Relaxed structures from a DFT study of these cases, among others:
- the reaction HF(g) → HF(surface, split or whole) on a rearranged form of fluorinated wurtzite ZnO(10-10), with F, after adsorbing 0.7 HF per nm²
- the removal of one surface atom as ZnF2(g) on a rearranged form of fluorinated wurtzite ZnO(10-10), with F, after adsorbing 0.7 HF per nm²
- the reaction HF(g) → HF(surface, split or whole) on a rearranged form of fluorinated wurtzite ZnO(10-10), with F, after adsorbing 1.5 HF per nm²
- the removal of one surface atom as ZnF2(g) on a rearranged form of fluorinated wurtzite ZnO(10-10), with F, after adsorbing 1.5 HF per nm²
- the removal of one surface atom as H2O(g) on a rearranged form of fluorinated wurtzite ZnO(10-10), with F, after adsorbing 1.5 HF per nm²
- the reaction HF(g) → HF(surface, split or whole) on a rearranged form of fluorinated wurtzite ZnO(10-10), with F, after adsorbing 3.0 HF per nm²
- the removal of one surface atom as ZnF2(g) on a rearranged form of fluorinated wurtzite ZnO(10-10), with F, after adsorbing 3.0 HF per nm²
- the removal of one surface atom as H2O(g) on a rearranged form of fluorinated wurtzite ZnO(10-10), with F, after adsorbing 3.0 HF per nm²

They can include metastable forms and reference structures, such as a clean host or a free molecule. Learned potentials proposed many of the starting structures, and made any amorphous part.

The starting surface (F32O48Zn64), relaxed in r2SCAN+rVV10 with the first 72 atoms held:
144
Lattice="12.9027 0 0 0 10.3924 0 0 0 32" pbc="T T F"
F 0.228 5.084 2
F 6.679 5.086 2.002
F 0.231 10.291 2
F 6.679 10.28 2.001
F 3.348 4.795 2.56
F 9.8 4.792 2.567
F 3.35 9.99 2.565
F 9.803 9.985 2.575
Zn 5.143 0.086 3.165
Zn 11.598 0.092 3.163
Zn 5.142 5.278 3.165
Zn 11.596 5.282 3.165
Zn 1.609 5.006 3.352
Zn 8.059 5.004 3.354
Zn 1.609 10.204 3.354
Zn 8.057 10.197 3.355
O 4.894 1.881 3.752
O 11.345 1.885 3.753
O 4.891 7.072 3.755
O 11.343 7.074 3.755
F 1.657 1.815 3.924
F 8.106 1.809 3.923
F 1.655 7.01 3.924
F 8.105 7.008 3.924
Zn 6.365 2.623 4.646
Zn 12.816 2.628 4.646
O 0.067 4.546 4.565
O 6.515 4.541 4.564
Zn 6.362 7.818 4.645
Zn 12.815 7.821 4.645
O 0.065 9.74 4.562
O 6.511 9.736 4.564
Zn 3.394 2.386 4.68
Zn 9.843 2.387 4.68
Zn 3.392 7.582 4.68
Zn 9.842 7.583 4.68
F 2.96 4.326 4.984
F 9.396 4.321 4.989
F 2.952 9.521 4.988
F 9.393 9.515 4.994
Zn 0.012 5.168 6.414
Zn 6.463 5.165 6.413
Zn 0.011 10.362 6.412
Zn 6.462 10.361 6.413
O 0.014 1.943 6.505
O 6.466 1.941 6.506
O 0.015 7.141 6.506
O 6.466 7.138 6.506
O 3.229 1.921 6.573
O 9.68 1.92 6.573
O 3.228 7.118 6.574
O 9.68 7.115 6.574
Zn 3.212 5.186 6.766
Zn 9.664 5.185 6.766
Zn 3.213 10.382 6.767
Zn 9.664 10.382 6.767
Zn 1.595 2.583 7.441
Zn 4.875 2.57 7.447
Zn 8.046 2.583 7.441
Zn 11.327 2.569 7.447
Zn 1.595 7.781 7.441
Zn 4.876 7.765 7.447
Zn 8.047 7.78 7.441
Zn 11.326 7.766 7.447
O 1.552 4.545 7.519
O 4.884 4.542 7.481
O 8.002 4.544 7.52
O 11.336 4.541 7.481
O 1.551 9.742 7.519
O 4.884 9.737 7.481
O 8.002 9.741 7.52
O 11.336 9.738 7.481
O 1.612 1.964 9.331
O 4.85 1.959 9.328
O 8.064 1.964 9.331
O 11.301 1.959 9.328
O 1.611 7.138 9.304
O 4.851 7.133 9.302
O 8.062 7.137 9.303
O 11.303 7.133 9.302
Zn 4.867 10.388 9.347
Zn 11.318 10.389 9.347
Zn 1.585 0.002 9.368
Zn 8.035 0.002 9.368
Zn 1.587 5.166 9.387
Zn 4.864 5.159 9.367
Zn 8.039 5.165 9.387
Zn 11.315 5.158 9.367
Zn 0.005 7.784 10.201
Zn 3.231 7.786 10.169
Zn 6.457 7.782 10.2
Zn 9.682 7.787 10.167
Zn 0.006 2.585 10.288
Zn 3.23 2.592 10.261
Zn 6.457 2.586 10.288
Zn 9.681 2.592 10.262
O 12.897 4.55 10.334
O 3.23 4.561 10.281
O 6.445 4.551 10.334
O 9.682 4.561 10.282
O 3.231 9.742 10.251
O 6.445 9.732 10.312
O 9.682 9.743 10.251
O 12.896 9.734 10.311
F 0.003 7.109 11.997
F 3.237 7.108 11.965
F 6.454 7.11 11.998
F 9.684 7.11 11.965
O 0.003 1.889 12.137
O 3.23 1.894 12.112
O 6.456 1.888 12.135
O 9.683 1.893 12.113
Zn 3.231 10.312 12.111
Zn 9.683 10.309 12.112
Zn 3.229 5.183 12.184
Zn 6.448 5.188 12.225
Zn 9.679 5.186 12.183
Zn 12.9 5.187 12.224
Zn 6.451 10.306 12.17
Zn 12.901 10.308 12.17
Zn 1.622 2.523 13.014
Zn 4.838 2.518 13.016
Zn 8.074 2.522 13.012
Zn 11.288 2.523 13.016
O 8.073 4.543 13.049
F 1.63 9.866 13.037
F 8.081 9.87 13.04
O 1.622 4.543 13.051
O 4.83 4.539 13.057
O 11.281 4.542 13.057
F 4.825 9.883 13.056
F 11.277 9.871 13.052
F 1.632 2.599 14.935
F 4.85 2.593 14.938
F 8.087 2.599 14.934
F 11.305 2.597 14.939
Zn 1.621 4.537 15.02
Zn 4.835 4.53 15.026
Zn 8.073 4.538 15.019
Zn 11.287 4.534 15.026
F 0.004 5.213 15.729
F 6.455 5.209 15.729
F 3.229 5.206 15.755
F 9.68 5.209 15.755

The surface at one coverage (F33HO48Zn64), relaxed in r2SCAN+rVV10 with the first 72 atoms held:
146
Lattice="12.9027 0 0 0 10.3924 0 0 0 32" pbc="T T F"
F 0.228 5.084 2
F 6.679 5.086 2.002
F 0.231 10.291 2
F 6.679 10.28 2.001
F 3.348 4.795 2.56
F 9.8 4.792 2.567
F 3.35 9.99 2.565
F 9.803 9.985 2.575
Zn 5.143 0.086 3.165
Zn 11.598 0.092 3.163
Zn 5.142 5.278 3.165
Zn 11.596 5.282 3.165
Zn 1.609 5.006 3.352
Zn 8.059 5.004 3.354
Zn 1.609 10.204 3.354
Zn 8.057 10.197 3.355
O 4.894 1.881 3.752
O 11.345 1.885 3.753
O 4.891 7.072 3.755
O 11.343 7.074 3.755
F 1.657 1.815 3.924
F 8.106 1.809 3.923
F 1.655 7.01 3.924
F 8.105 7.008 3.924
Zn 6.365 2.623 4.646
Zn 12.816 2.628 4.646
O 0.067 4.546 4.565
O 6.515 4.541 4.564
Zn 6.362 7.818 4.645
Zn 12.815 7.821 4.645
O 0.065 9.74 4.562
O 6.511 9.736 4.564
Zn 3.394 2.386 4.68
Zn 9.843 2.387 4.68
Zn 3.392 7.582 4.68
Zn 9.842 7.583 4.68
F 2.96 4.326 4.984
F 9.396 4.321 4.989
F 2.952 9.521 4.988
F 9.393 9.515 4.994
Zn 0.012 5.168 6.414
Zn 6.463 5.165 6.413
Zn 0.011 10.362 6.412
Zn 6.462 10.361 6.413
O 0.014 1.943 6.505
O 6.466 1.941 6.506
O 0.015 7.141 6.506
O 6.466 7.138 6.506
O 3.229 1.921 6.573
O 9.68 1.92 6.573
O 3.228 7.118 6.574
O 9.68 7.115 6.574
Zn 3.212 5.186 6.766
Zn 9.664 5.185 6.766
Zn 3.213 10.382 6.767
Zn 9.664 10.382 6.767
Zn 1.595 2.583 7.441
Zn 4.875 2.57 7.447
Zn 8.046 2.583 7.441
Zn 11.327 2.569 7.447
Zn 1.595 7.781 7.441
Zn 4.876 7.765 7.447
Zn 8.047 7.78 7.441
Zn 11.326 7.766 7.447
O 1.552 4.545 7.519
O 4.884 4.542 7.481
O 8.002 4.544 7.52
O 11.336 4.541 7.481
O 1.551 9.742 7.519
O 4.884 9.737 7.481
O 8.002 9.741 7.52
O 11.336 9.738 7.481
Zn 4.877 0.016 9.341
O 1.616 1.964 9.335
O 4.86 1.977 9.334
O 8.047 1.978 9.339
O 11.301 1.955 9.329
O 1.612 7.144 9.306
O 4.849 7.117 9.287
O 8.072 7.121 9.293
O 11.309 7.128 9.302
Zn 11.314 10.385 9.348
Zn 1.582 0.005 9.366
Zn 8.033 0.017 9.366
Zn 4.891 5.143 9.383
Zn 8.029 5.146 9.405
Zn 1.554 5.174 9.362
Zn 11.309 5.153 9.369
Zn 3.242 7.79 10.141
O 3.206 4.559 10.221
Zn 0.002 7.783 10.204
Zn 6.462 7.769 10.163
Zn 9.68 7.777 10.164
O 3.238 9.741 10.241
O 9.677 9.733 10.242
Zn 0.005 2.58 10.288
Zn 3.24 2.589 10.273
Zn 6.451 2.628 10.331
Zn 9.676 2.581 10.267
O 9.687 4.548 10.278
O 12.894 4.546 10.341
O 6.443 9.718 10.29
O 12.898 9.731 10.31
O 6.451 4.594 10.414
F 0.091 7.092 11.995
F 3.314 7.11 11.954
F 9.71 7.084 11.955
F 6.411 7.171 11.976
O 6.45 1.85 12.13
O 0.006 1.876 12.139
O 3.232 1.877 12.117
O 9.688 1.857 12.11
Zn 3.055 5.222 12.06
Zn 3.222 10.289 12.096
Zn 6.468 10.268 12.144
Zn 9.684 10.281 12.112
Zn 9.688 5.157 12.194
Zn 12.879 5.174 12.237
Zn 12.901 10.296 12.17
Zn 6.515 5.285 12.369
F 4.712 4.348 12.665
Zn 1.619 2.498 13.012
Zn 8.075 2.5 13.002
Zn 11.28 2.502 13.015
F 1.631 9.847 13.036
F 8.084 9.821 13.031
F 11.283 9.835 13.044
Zn 4.827 2.3 13.136
O 1.611 4.524 13.065
O 8.128 4.47 13.056
O 11.29 4.513 13.06
F 4.826 10.009 13.101
F 6.156 5.645 14.381
F 7.876 2.532 14.914
F 1.776 2.568 14.928
F 11.305 2.561 14.937
O 5.071 2.656 14.97
Zn 1.697 4.503 15.035
Zn 11.245 4.504 15.035
Zn 7.878 4.56 15.064
H 5.911 2.275 15.271
Zn 5.087 4.49 15.576
F 9.606 5.181 15.646
F 0.027 5.112 15.688
F 3.329 5.167 15.727
F 6.697 4.505 16.608

The starting surface (F32O48Zn64), relaxed in r2SCAN+rVV10 with the first 72 atoms held:
144
Lattice="12.9027 0 0 0 10.3924 0 0 0 32" pbc="T T F"
F 0.228 5.084 2
F 6.679 5.086 2.002
F 0.231 10.291 2
F 6.679 10.28 2.001
F 3.348 4.795 2.56
F 9.8 4.792 2.567
F 3.35 9.99 2.565
F 9.803 9.985 2.575
Zn 5.143 0.086 3.165
Zn 11.598 0.092 3.163
Zn 5.142 5.278 3.165
Zn 11.596 5.282 3.165
Zn 1.609 5.006 3.352
Zn 8.059 5.004 3.354
Zn 1.609 10.204 3.354
Zn 8.057 10.197 3.355
O 4.894 1.881 3.752
O 11.345 1.885 3.753
O 4.891 7.072 3.755
O 11.343 7.074 3.755
F 1.657 1.815 3.924
F 8.106 1.809 3.923
F 1.655 7.01 3.924
F 8.105 7.008 3.924
Zn 6.365 2.623 4.646
Zn 12.816 2.628 4.646
O 0.067 4.546 4.565
O 6.515 4.541 4.564
Zn 6.362 7.818 4.645
Zn 12.815 7.821 4.645
O 0.065 9.74 4.562
O 6.511 9.736 4.564
Zn 3.394 2.386 4.68
Zn 9.843 2.387 4.68
Zn 3.392 7.582 4.68
Zn 9.842 7.583 4.68
F 2.96 4.326 4.984
F 9.396 4.321 4.989
F 2.952 9.521 4.988
F 9.393 9.515 4.994
Zn 0.012 5.168 6.414
Zn 6.463 5.165 6.413
Zn 0.011 10.362 6.412
Zn 6.462 10.361 6.413
O 0.014 1.943 6.505
O 6.466 1.941 6.506
O 0.015 7.141 6.506
O 6.466 7.138 6.506
O 3.229 1.921 6.573
O 9.68 1.92 6.573
O 3.228 7.118 6.574
O 9.68 7.115 6.574
Zn 3.212 5.186 6.766
Zn 9.664 5.185 6.766
Zn 3.213 10.382 6.767
Zn 9.664 10.382 6.767
Zn 1.595 2.583 7.441
Zn 4.875 2.57 7.447
Zn 8.046 2.583 7.441
Zn 11.327 2.569 7.447
Zn 1.595 7.781 7.441
Zn 4.876 7.765 7.447
Zn 8.047 7.78 7.441
Zn 11.326 7.766 7.447
O 1.552 4.545 7.519
O 4.884 4.542 7.481
O 8.002 4.544 7.52
O 11.336 4.541 7.481
O 1.551 9.742 7.519
O 4.884 9.737 7.481
O 8.002 9.741 7.52
O 11.336 9.738 7.481
O 1.55 1.962 9.309
O 4.892 1.953 9.344
O 8.002 1.961 9.309
O 11.344 1.953 9.344
Zn 4.903 5.174 9.348
Zn 11.355 5.175 9.348
O 11.345 7.15 9.343
O 1.55 7.157 9.309
O 4.893 7.15 9.344
O 8.001 7.158 9.31
Zn 4.904 10.37 9.348
Zn 11.355 10.37 9.348
Zn 1.57 5.194 9.376
Zn 8.02 5.195 9.375
Zn 1.569 10.391 9.375
Zn 8.02 10.39 9.376
Zn 9.667 2.601 10.05
Zn 3.216 7.797 10.049
Zn 3.216 2.6 10.052
Zn 9.668 7.796 10.051
O 3.234 4.538 10.212
O 9.686 4.538 10.21
O 3.234 9.734 10.21
O 9.685 9.734 10.211
O 0.01 4.549 10.335
O 6.461 4.548 10.335
O 0.01 9.744 10.335
O 6.461 9.746 10.336
Zn 0.016 2.578 10.423
Zn 6.467 2.577 10.424
Zn 0.016 7.773 10.424
Zn 6.466 7.775 10.424
F 2.96 1.741 11.831
F 9.407 1.743 11.829
F 2.957 6.939 11.829
F 9.414 6.936 11.831
Zn 3.393 4.995 12.108
Zn 9.846 4.992 12.107
Zn 3.393 10.189 12.106
Zn 9.844 10.191 12.107
Zn 6.358 0.038 12.193
Zn 12.812 0.037 12.19
Zn 6.363 5.234 12.19
Zn 12.81 5.233 12.192
O 0.068 1.955 12.269
O 6.516 1.955 12.272
O 0.066 7.15 12.272
O 6.521 7.151 12.271
F 1.661 4.423 12.885
F 8.114 4.42 12.883
F 1.661 9.618 12.883
F 8.112 9.62 12.885
O 4.879 4.492 13.061
O 11.33 4.482 13.06
O 4.877 9.678 13.059
O 11.329 9.686 13.059
Zn 1.61 2.424 13.474
Zn 8.062 2.422 13.474
Zn 1.612 7.621 13.473
Zn 8.063 7.622 13.475
Zn 5.141 2.705 13.663
Zn 11.591 2.694 13.662
Zn 5.14 7.892 13.662
Zn 11.593 7.9 13.662
F 3.348 2.213 14.26
F 9.8 2.201 14.259
F 3.349 7.397 14.26
F 9.801 7.407 14.261
F 0.226 2.506 14.825
F 6.68 2.529 14.824
F 0.232 7.744 14.823
F 6.679 7.722 14.825

The surface at one coverage (F34H2O48Zn64), relaxed in r2SCAN+rVV10 with the first 72 atoms held:
148
Lattice="12.9027 0 0 0 10.3924 0 0 0 32" pbc="T T F"
F 0.228 5.084 2
F 6.679 5.086 2.002
F 0.231 10.291 2
F 6.679 10.28 2.001
F 3.348 4.795 2.56
F 9.8 4.792 2.567
F 3.35 9.99 2.565
F 9.803 9.985 2.575
Zn 5.143 0.086 3.165
Zn 11.598 0.092 3.163
Zn 5.142 5.278 3.165
Zn 11.596 5.282 3.165
Zn 1.609 5.006 3.352
Zn 8.059 5.004 3.354
Zn 1.609 10.204 3.354
Zn 8.057 10.197 3.355
O 4.894 1.881 3.752
O 11.345 1.885 3.753
O 4.891 7.072 3.755
O 11.343 7.074 3.755
F 1.657 1.815 3.924
F 8.106 1.809 3.923
F 1.655 7.01 3.924
F 8.105 7.008 3.924
Zn 6.365 2.623 4.646
Zn 12.816 2.628 4.646
O 0.067 4.546 4.565
O 6.515 4.541 4.564
Zn 6.362 7.818 4.645
Zn 12.815 7.821 4.645
O 0.065 9.74 4.562
O 6.511 9.736 4.564
Zn 3.394 2.386 4.68
Zn 9.843 2.387 4.68
Zn 3.392 7.582 4.68
Zn 9.842 7.583 4.68
F 2.96 4.326 4.984
F 9.396 4.321 4.989
F 2.952 9.521 4.988
F 9.393 9.515 4.994
Zn 0.012 5.168 6.414
Zn 6.463 5.165 6.413
Zn 0.011 10.362 6.412
Zn 6.462 10.361 6.413
O 0.014 1.943 6.505
O 6.466 1.941 6.506
O 0.015 7.141 6.506
O 6.466 7.138 6.506
O 3.229 1.921 6.573
O 9.68 1.92 6.573
O 3.228 7.118 6.574
O 9.68 7.115 6.574
Zn 3.212 5.186 6.766
Zn 9.664 5.185 6.766
Zn 3.213 10.382 6.767
Zn 9.664 10.382 6.767
Zn 1.595 2.583 7.441
Zn 4.875 2.57 7.447
Zn 8.046 2.583 7.441
Zn 11.327 2.569 7.447
Zn 1.595 7.781 7.441
Zn 4.876 7.765 7.447
Zn 8.047 7.78 7.441
Zn 11.326 7.766 7.447
O 1.552 4.545 7.519
O 4.884 4.542 7.481
O 8.002 4.544 7.52
O 11.336 4.541 7.481
O 1.551 9.742 7.519
O 4.884 9.737 7.481
O 8.002 9.741 7.52
O 11.336 9.738 7.481
Zn 4.868 0.032 9.337
O 11.303 1.946 9.333
O 1.619 1.972 9.337
O 4.847 1.994 9.341
O 8.059 1.969 9.334
O 1.595 7.125 9.292
O 4.847 7.1 9.273
O 8.079 7.123 9.291
O 11.303 7.125 9.302
Zn 1.585 0.012 9.364
Zn 8.036 0.009 9.365
Zn 4.859 5.127 9.404
Zn 11.313 5.148 9.368
Zn 1.579 5.151 9.394
Zn 8.046 5.15 9.393
Zn 11.319 10.375 9.35
Zn 3.23 7.773 10.099
Zn 6.454 7.761 10.129
Zn 0.004 7.768 10.204
Zn 9.684 7.77 10.172
O 3.24 9.727 10.221
O 9.677 9.727 10.249
Zn 0.006 2.568 10.3
Zn 3.225 2.637 10.284
Zn 6.463 2.633 10.297
Zn 9.682 2.572 10.272
O 9.69 4.538 10.284
O 12.886 4.53 10.338
O 3.206 4.603 10.34
O 0.002 9.719 10.31
O 6.436 9.709 10.275
O 6.467 4.596 10.386
F 3.276 7.191 11.924
F 0.035 7.075 11.996
F 9.662 7.07 11.963
F 6.406 7.19 11.955
O 3.21 1.823 12.084
O 6.484 1.802 12.082
O 9.682 1.838 12.122
Zn 3.21 10.232 12.08
Zn 6.481 10.21 12.133
Zn 9.688 10.261 12.119
O 0.007 1.838 12.151
Zn 9.685 5.143 12.199
Zn 12.872 5.151 12.24
Zn 0.003 10.261 12.176
Zn 3.113 5.302 12.277
Zn 6.559 5.299 12.312
F 4.831 4.25 12.6
Zn 4.859 2.258 12.972
Zn 1.622 2.493 13.002
Zn 8.076 2.48 12.998
Zn 11.288 2.495 13.002
F 11.283 9.79 13.046
O 1.556 4.449 13.057
O 8.123 4.439 13.057
O 11.273 4.495 13.072
F 1.634 9.814 13.057
F 8.087 9.799 13.052
F 4.831 10.099 13.13
F 3.45 5.795 14.298
F 6.22 5.771 14.328
F 7.451 2.515 14.837
F 2.182 2.546 14.881
F 11.274 2.502 14.928
O 4.733 2.688 14.922
Zn 11.253 4.457 15.046
Zn 1.88 4.602 15.037
Zn 7.745 4.522 15.051
H 3.834 2.458 15.271
H 5.468 2.366 15.473
Zn 4.813 5.035 15.501
F 0.082 4.999 15.625
F 9.53 4.953 15.667
F 6.38 4.474 16.463
F 3.208 4.571 16.466

The surface at one coverage (F36H4O48Zn64), relaxed in r2SCAN+rVV10 with the first 72 atoms held:
152
Lattice="12.9027 0 0 0 10.3924 0 0 0 32" pbc="T T F"
F 0.228 5.084 2
F 6.679 5.086 2.002
F 0.231 10.291 2
F 6.679 10.28 2.001
F 3.348 4.795 2.56
F 9.8 4.792 2.567
F 3.35 9.99 2.565
F 9.803 9.985 2.575
Zn 5.143 0.086 3.165
Zn 11.598 0.092 3.163
Zn 5.142 5.278 3.165
Zn 11.596 5.282 3.165
Zn 1.609 5.006 3.352
Zn 8.059 5.004 3.354
Zn 1.609 10.204 3.354
Zn 8.057 10.197 3.355
O 4.894 1.881 3.752
O 11.345 1.885 3.753
O 4.891 7.072 3.755
O 11.343 7.074 3.755
F 1.657 1.815 3.924
F 8.106 1.809 3.923
F 1.655 7.01 3.924
F 8.105 7.008 3.924
Zn 6.365 2.623 4.646
Zn 12.816 2.628 4.646
O 0.067 4.546 4.565
O 6.515 4.541 4.564
Zn 6.362 7.818 4.645
Zn 12.815 7.821 4.645
O 0.065 9.74 4.562
O 6.511 9.736 4.564
Zn 3.394 2.386 4.68
Zn 9.843 2.387 4.68
Zn 3.392 7.582 4.68
Zn 9.842 7.583 4.68
F 2.96 4.326 4.984
F 9.396 4.321 4.989
F 2.952 9.521 4.988
F 9.393 9.515 4.994
Zn 0.012 5.168 6.414
Zn 6.463 5.165 6.413
Zn 0.011 10.362 6.412
Zn 6.462 10.361 6.413
O 0.014 1.943 6.505
O 6.466 1.941 6.506
O 0.015 7.141 6.506
O 6.466 7.138 6.506
O 3.229 1.921 6.573
O 9.68 1.92 6.573
O 3.228 7.118 6.574
O 9.68 7.115 6.574
Zn 3.212 5.186 6.766
Zn 9.664 5.185 6.766
Zn 3.213 10.382 6.767
Zn 9.664 10.382 6.767
Zn 1.595 2.583 7.441
Zn 4.875 2.57 7.447
Zn 8.046 2.583 7.441
Zn 11.327 2.569 7.447
Zn 1.595 7.781 7.441
Zn 4.876 7.765 7.447
Zn 8.047 7.78 7.441
Zn 11.326 7.766 7.447
O 1.552 4.545 7.519
O 4.884 4.542 7.481
O 8.002 4.544 7.52
O 11.336 4.541 7.481
O 1.551 9.742 7.519
O 4.884 9.737 7.481
O 8.002 9.741 7.52
O 11.336 9.738 7.481
O 4.879 1.948 9.263
O 11.26 1.949 9.33
O 8.123 1.976 9.305
Zn 4.811 5.193 9.323
O 4.879 7.144 9.263
O 11.261 7.146 9.331
O 8.124 7.171 9.304
Zn 4.81 10.39 9.322
Zn 8.012 0.016 9.376
O 1.679 1.911 9.371
Zn 1.597 5.126 9.406
Zn 8.012 5.212 9.376
Zn 11.294 5.169 9.376
O 1.679 7.108 9.372
Zn 1.597 10.322 9.406
Zn 11.293 10.365 9.376
Zn 6.467 7.875 10.05
Zn 0.035 2.555 10.123
Zn 6.467 2.679 10.053
Zn 0.035 7.753 10.124
O 3.253 4.43 10.194
O 3.253 9.626 10.194
O 12.877 4.537 10.346
O 6.398 4.593 10.334
O 9.644 4.567 10.302
O 12.876 9.735 10.347
O 6.398 9.789 10.332
O 9.643 9.763 10.303
Zn 3.307 2.451 10.429
Zn 9.683 2.58 10.374
Zn 3.308 7.647 10.43
Zn 9.683 7.776 10.374
F 6.904 1.911 11.822
F 6.907 7.109 11.818
O 4.249 1.398 11.89
O 4.25 6.593 11.889
F 12.396 2.418 12.028
F 12.401 7.62 12.031
Zn 9.507 0.096 12.097
Zn 5.953 0.17 12.071
Zn 3.14 4.999 12.09
Zn 9.511 5.292 12.096
Zn 5.953 5.369 12.073
Zn 3.14 10.196 12.091
O 9.529 7.203 12.25
O 9.528 2.007 12.25
F 2.123 3.258 12.27
Zn 12.875 4.506 12.312
F 2.135 8.451 12.276
Zn 12.867 9.71 12.313
F 1.408 0.678 12.523
F 1.408 5.874 12.524
F 7.771 4.561 12.876
F 7.77 9.755 12.876
O 11.017 4.576 13.145
O 11.012 9.772 13.148
O 4.725 4.317 13.325
O 4.728 9.514 13.326
Zn 7.947 2.574 13.438
Zn 7.945 7.767 13.437
Zn 4.454 2.379 13.509
Zn 4.448 7.577 13.508
Zn 10.873 2.596 13.588
Zn 10.872 7.792 13.589
Zn 1.138 2.163 13.844
Zn 1.136 7.362 13.841
H 11.242 5.096 13.939
H 11.236 10.292 13.943
F 6.242 1.947 14.246
F 0.465 3.93 14.157
H 4.737 4.737 14.195
F 6.238 7.135 14.239
F 0.465 9.13 14.154
H 4.744 9.933 14.197
F 12.228 1.486 14.42
F 12.228 6.684 14.422
F 2.921 1.889 14.59
F 2.918 7.084 14.591
F 9.302 2.734 14.788
F 9.298 7.928 14.788

The surface at one coverage (F38H6O48Zn64), relaxed in r2SCAN+rVV10 with the first 72 atoms held:
156
Lattice="12.9027 0 0 0 10.3924 0 0 0 32" pbc="T T F"
F 0.228 5.084 2
F 6.679 5.086 2.002
F 0.231 10.291 2
F 6.679 10.28 2.001
F 3.348 4.795 2.56
F 9.8 4.792 2.567
F 3.35 9.99 2.565
F 9.803 9.985 2.575
Zn 5.143 0.086 3.165
Zn 11.598 0.092 3.163
Zn 5.142 5.278 3.165
Zn 11.596 5.282 3.165
Zn 1.609 5.006 3.352
Zn 8.059 5.004 3.354
Zn 1.609 10.204 3.354
Zn 8.057 10.197 3.355
O 4.894 1.881 3.752
O 11.345 1.885 3.753
O 4.891 7.072 3.755
O 11.343 7.074 3.755
F 1.657 1.815 3.924
F 8.106 1.809 3.923
F 1.655 7.01 3.924
F 8.105 7.008 3.924
Zn 6.365 2.623 4.646
Zn 12.816 2.628 4.646
O 0.067 4.546 4.565
O 6.515 4.541 4.564
Zn 6.362 7.818 4.645
Zn 12.815 7.821 4.645
O 0.065 9.74 4.562
O 6.511 9.736 4.564
Zn 3.394 2.386 4.68
Zn 9.843 2.387 4.68
Zn 3.392 7.582 4.68
Zn 9.842 7.583 4.68
F 2.96 4.326 4.984
F 9.396 4.321 4.989
F 2.952 9.521 4.988
F 9.393 9.515 4.994
Zn 0.012 5.168 6.414
Zn 6.463 5.165 6.413
Zn 0.011 10.362 6.412
Zn 6.462 10.361 6.413
O 0.014 1.943 6.505
O 6.466 1.941 6.506
O 0.015 7.141 6.506
O 6.466 7.138 6.506
O 3.229 1.921 6.573
O 9.68 1.92 6.573
O 3.228 7.118 6.574
O 9.68 7.115 6.574
Zn 3.212 5.186 6.766
Zn 9.664 5.185 6.766
Zn 3.213 10.382 6.767
Zn 9.664 10.382 6.767
Zn 1.595 2.583 7.441
Zn 4.875 2.57 7.447
Zn 8.046 2.583 7.441
Zn 11.327 2.569 7.447
Zn 1.595 7.781 7.441
Zn 4.876 7.765 7.447
Zn 8.047 7.78 7.441
Zn 11.326 7.766 7.447
O 1.552 4.545 7.519
O 4.884 4.542 7.481
O 8.002 4.544 7.52
O 11.336 4.541 7.481
O 1.551 9.742 7.519
O 4.884 9.737 7.481
O 8.002 9.741 7.52
O 11.336 9.738 7.481
Zn 1.546 0.032 9.346
Zn 11.389 0.093 9.281
O 4.849 1.931 9.33
O 8.044 1.984 9.328
O 11.32 2.033 9.344
O 1.596 7.111 9.296
O 4.868 7.111 9.303
O 8.031 7.121 9.322
O 11.329 7.124 9.295
Zn 4.939 10.371 9.348
Zn 7.917 0.033 9.356
O 1.55 1.978 9.357
Zn 1.601 5.126 9.415
Zn 4.935 5.129 9.37
Zn 8.037 5.141 9.422
Zn 11.299 5.149 9.365
Zn 9.685 7.798 10.015
O 9.687 9.775 10.049
O 3.278 4.497 10.121
O 3.223 9.646 10.075
Zn 3.201 2.579 10.208
Zn 9.67 2.56 10.223
Zn 3.225 7.608 10.194
Zn 0.03 7.816 10.25
O 12.875 9.775 10.238
Zn 6.43 2.564 10.343
Zn 6.424 7.75 10.321
Zn 0.007 2.628 10.433
O 6.501 4.533 10.435
O 9.687 4.525 10.417
O 12.852 4.59 10.36
O 6.446 9.715 10.356
H 3.284 9.868 11.025
H 9.682 9.987 11.002
H 3.874 4.48 11.565
F 9.66 1.582 11.941
F 9.811 7.163 11.853
F 3.199 1.78 12.049
Zn 12.841 0.015 12.099
O 6.445 1.809 12.131
Zn 0.156 5.419 12.144
F 3.192 7.16 12.09
O 0.159 7.33 12.093
O 12.751 1.92 12.243
O 6.249 7.16 12.152
Zn 9.784 5.091 12.27
Zn 6.202 5.229 12.338
F 8.371 9.497 12.338
Zn 6.43 10.283 12.328
F 1.629 4.224 12.444
O 4.4 4.409 12.429
F 11.099 9.506 12.426
F 1.746 9.713 12.392
F 4.486 9.696 12.356
Zn 4.847 2.632 13.144
F 8.162 5.689 13.176
Zn 7.867 7.684 13.168
Zn 7.887 2.449 13.285
O 11.386 5.578 13.285
Zn 11.437 7.636 13.277
Zn 4.785 7.878 13.358
Zn 11.247 2.253 13.482
F 9.596 3.449 13.537
Zn 1.493 7.928 13.458
Zn 1.237 2.666 13.626
Zn 3.132 0.15 13.754
F 6.54 3.799 13.814
Zn 3.185 5.141 13.814
Zn 9.613 10.103 13.864
F 6.459 8.991 13.962
H 11.576 5.016 14.06
F 9.55 8.137 14.241
F 4.666 1.15 14.331
F 1.613 6.128 14.269
F 1.502 0.941 14.436
F 8.162 0.902 14.354
F 12.493 3.489 14.415
F 12.72 8.626 14.396
O 3.15 8.653 14.388
F 2.93 3.324 14.49
F 4.655 6.255 14.451
O 10.971 0.771 14.662
H 11.774 0.28 14.883
H 3.177 8.456 15.33
